Simulation summary

MACE-MPA-0 (machine-learned potential) predicts that TaVC₂ (P6̄) has a volume of 10.8 Å³/atom.
DFT (LDA) gives ordered NiSi₀.₅Ge₀.₅ (Pmc2₁) (remark: doubtful: it includes the strain energy of another functional's geometry) a formation energy of -0.48 eV/atom.